β-Si3N4(10-10) after adsorption of 6.0 hydrogen atoms per nm² on the clean surface (1.32 nm² cell) was studied in rev-vdW-DF2//r2SCAN+rVV10 (remark: a rebuilt layer, which a real surface needn't reach), where its shift of the vacuum level from the unmodified surface (against the potential deep in the slab) equals -1.05 eV.